First-principles data

crystal; system; method; remark; atoms-in-molecules (Bader) charge on the reacting tantalum in the activated complex [e]; atoms-in-molecules (Bader) charge on the reacting hydrogen in the activated complex [e]
β-Si3N4(0001) terminated with 6.0 NH2 and 6.0 NH groups per nm²; "reaction N-Ta(NH2)2(NMe2)2* + NH3 → N-Ta(NH2)3(NMe2)* + HNMe2 (co-reactant's ligand exchange; following N-H* + Ta(NMe2)5 → N-Ta(NMe2)4* + HNMe2 and then N-Ta(NMe2)4* + NH3 → N-Ta(NH2)(NMe2)3* + HNMe2 and then N-Ta(NH2)(NMe2)3* + NH3 → N-Ta(NH2)2(NMe2)2* + HNMe2; the grafted Ta is bonded to one NH of the surface), slab area 1.50 nm² per cell"; r²SCAN+rVV10; charges from the smooth valence density; 2.70; 0.50